Simulation summary

Within DFT (PBE), rhombohedral Sc4InAl2N7 (space group #160) (uniaxial strain ∥ [1-100]: +1.5%, transverse dimensions constant) is found to have an energy relative to the unstrained structure of 2.786 meV per atom and a uniaxial stress σ (positive in tension) of 5.669 GPa. orthorhombic perovskite ScAlO3 (+1.5% equibiaxial strain in (010)) was studied in rigid-ion Morse (force field), where its energy relative to the unstrained structure equals 5.368 meV per atom and its average in-plane stress (tensile positive) equals 5.837 GPa.